First-principles data

With r2SCAN meta-GGA, we obtain for the (001) surface of Y4Mg3Zn (P4/mmm) a surface energy σ of 0.99 J/m2.